Simulation summary

Crystal; Space group; Theory; Result
BaMnB2O5; P21/c; r²SCAN+U; elastic constant C46 2.7 GPa
ordered SnTe0.5Se1.5; Pmn21; r²SCAN+rVV10; "elastic constant C44 10.6 GPa; elastic constant C55 10.0 GPa; elastic constant C66 35.3 GPa"
TaFe4Sn; F-43m; r2SCAN meta-GGA; "elastic constant C11 265 GPa; elastic constant C12 126 GPa; elastic constant C44 101 GPa"
AgPtPS2; Cmc21; r2SCAN meta-GGA; "elastic constant C11 163 GPa; elastic constant C12 91.4 GPa; elastic constant C13 55.4 GPa; elastic constant C22 164 GPa; elastic constant C23 70.8 GPa; elastic constant C33 227 GPa"